Computed values

| formula | system | theory | remark | +4/+3 CTL referenced to the VBM of amorphous InGaZnO$_{4}$ [eV] |
|---|---|---|---|---|
| V_O–S complex near the a-SiO$_{2}$/a-InGaZnO$_{4}$ interface | in the amorphous InGaZnO$_{4}$, 3.3 Å away from interface 1 | TASK | one site in one model; one charge is only metastable; the glass itself may hold the carrier; the passivant doesn't stay bonded at the defect; includes a wider rearrangement of the stack; an unsure charge correction; its depth differs with its charge; the same calculation in HSE06 missed its lab check | 3.34 |